DFT results

| compound | theory | energy relative to the starting structure [eV] |
|---|---|---|
| Si: the Si(001) surface with 4 O added, structure 1b1fb5 | PBEsol | -2.05 |